First-principles data

When a single Co adatom on one layer of pseudomorphic Nb on Mo(110) is calculated with r²SCAN+rVV10 (remark: functionals disagree on its spin; the added element's arrangement is assumed), the minimum adatom–Nb distance in the ground-state adsorption geometry is 2.47 angstrom, the adsorption height at the most stable site, measured from the clean surface's topmost atom is 1.87 angstrom, the Bader charge q in the most favorable site is -0.49 e and the absolute Hirshfeld spin moment of the adatom at its most stable site is 1.81 μ_B.